Calculations on tetrakis(dimethylamido)hafnium adsorbed on a full inhibitor layer of octylphosphonic acid (bound by OctPO3H2 + OH* → PC8H17O3* + H* + H2O; 5.0 per nm²) on amorphous HfO$_{2}$ with 6.7 OH/nm² (10 Pa gas pressure, 1.19 nm² cell) with transition-state theory on HSE06-D3(BJ)//r2SCAN+rVV10 (remark: not checked against measurements; one patch of a glass that a learned potential made; the reference layer relaxed to a lower form; with estimated vibrations) yield a log10 θ$_{eq}$ of the intact molecule at 250 °C, neglecting reactions of -10.3. With transition-state theory on rev-vdW-DF2//r2SCAN+rVV10, we obtain for methoxo(methyl)bis(methylcyclopentadienyl)hafnium adsorbed on α-cristobalite SiO$_{2}$(101) at a coverage of 4.9 Cl nm⁻² (10 Pa gas pressure, 1.63 nm² cell) (remark: not checked against measurements) a log10 θ$_{eq}$ of the intact molecule at 250 °C, neglecting reactions of -9.7. With transition-state theory on rev-vdW-DF2//r2SCAN+rVV10, we obtain for tricarbonyl(1,3-cyclohexadiene)ruthenium adsorbed on a full inhibitor layer of aniline (bound by aniline → C6H6N* + ½ H2; 5.4 per nm²) on bare Cu(111) surface (10 Pa gas pressure, 1.48 nm² cell) (remark: not checked against measurements; with estimated vibrations) a log10 θ$_{eq}$ of the intact molecule at 250 °C, neglecting reactions of -11.1. Calculations on TiBr4 adsorbed on bare (100) face of TiN (10 Pa gas pressure, 1.16 nm² cell) with transition-state theory on r2SCAN+rVV10 (remark: not checked against measurements) yield a log10 θ$_{eq}$ of the intact molecule at 250 °C, neglecting reactions of 0.0. Calculations on bis(ethylcyclopentadienyl)ruthenium adsorbed on a full inhibitor layer of butanethiol (bound by BuSH → C4H9S* + ½ H2; 5.3 per nm²) on W(110) with a (2×1) overlayer of 0.5 ML O in threefold hollow sites (10 Pa gas pressure, 1.70 nm² cell) with transition-state theory on r2SCAN+rVV10 (remark: not checked against measurements; with estimated vibrations) yield a log10 θ$_{eq}$ of the intact molecule at 250 °C, neglecting reactions of -8.9. Calculations on dicarbonyl(cyclopentadienyl)cobalt adsorbed on a full inhibitor layer of butanethiol (bound by BuSH → C4H9S* + ½ H2; 6.1 per nm²) on bare Co(0001) surface (10 Pa gas pressure, 1.47 nm² cell) with transition-state theory on r2SCAN+rVV10 (remark: not checked against measurements; with estimated vibrations) yield a log10 θ$_{eq}$ of the intact molecule at 250 °C, neglecting reactions of -10.6. Calculations on H2 adsorbed on a full inhibitor layer of 1-hexyne (bound by BuCCH → C6H9* + ½ H2; 6.3 per nm²) on bare Ru(0001) surface (10 Pa gas pressure, 1.57 nm² cell) with transition-state theory on r2SCAN+rVV10 (remark: this method missed its lab check on layers' densities and losses) yield a log10 θ$_{eq}$ of the intact molecule at 250 °C, neglecting reactions of -6.9. Calculations on H2 adsorbed on amorphous Si3N4 with 4.3 NH2 and 4.3 NH per nm², carrying the product of N-H* + Ru(dmpd)2 → N-Ru(dmpd)* + Hdmpd (10 Pa gas pressure, 1.16 nm² cell) with transition-state theory on optB88-vdW//r2SCAN+rVV10 (remark: not checked against measurements; one patch of a glass that a learned potential made; the precursor's own reaction is doubtful; the slab has a lower form) yield a log10 θ$_{eq}$ of the intact molecule at 250 °C, neglecting reactions of -10.7. Calculations on Mo(CO)6 adsorbed on a full inhibitor layer of acetic acid (bound by AcOH → C2H3O* + O* + ½ H2; 3.9 per nm²) on bare Mo(110) surface (10 Pa gas pressure, 1.54 nm² cell) with transition-state theory on rev-vdW-DF2//r2SCAN+rVV10 (remark: not checked against measurements; with estimated vibrations) yield a log10 θ$_{eq}$ of the intact molecule at 250 °C, neglecting reactions of -9.0. Calculations on diethylzinc adsorbed on a full inhibitor layer of (dimethylamino)trimethylsilane (bound by SiMe3(NMe2) + H* → SiC3H9* + C2H7N; 2.7 per nm²), less one molecule per cell, on amorphous Al$_{2}$O$_{3}$ with 7.2 OH/nm² (10 Pa gas pressure, 1.11 nm² cell) with transition-state theory on rev-vdW-DF2//r2SCAN+rVV10 (remark: not checked against measurements; one patch of a glass that a learned potential made; the slab has a lower form; with estimated vibrations) yield a log10 θ$_{eq}$ of the intact molecule at 250 °C, neglecting reactions of -5.1. With transition-state theory on rev-vdW-DF2//r2SCAN+rVV10, we obtain for H2 adsorbed on amorphous MoO3 with 4.1 OH per nm² (a model of molybdenum's native oxide), carrying the product of MoOCl4 → MoOCl3* + Cl* (1.46 nm² cell, gas at 10 Pa) (remark: not checked against measurements; one patch of a glass that a learned potential made; the precursor's own reaction is doubtful) a log10 θ$_{eq}$ of the intact molecule at 250 °C, neglecting reactions of -6.7. Calculations on tetrakis(dimethylamido)hafnium adsorbed on a full inhibitor layer of (dimethylamino)trimethylsilane (bound by SiMe3(NMe2) + H* → SiC3H9* + C2H7N; 3.3 per nm²), less one molecule per cell, on Si$_{0.5}$Ge$_{0.5}$(100):OH,H with OH on Si and H on Ge in each dimer, alternating sides along the row (10 Pa gas pressure, 1.22 nm² cell) with transition-state theory on r2SCAN+rVV10 (remark: not checked against measurements; one random arrangement of the alloy; with estimated vibrations) yield a log10 θ$_{eq}$ of the intact molecule at 250 °C, neglecting reactions of -8.5.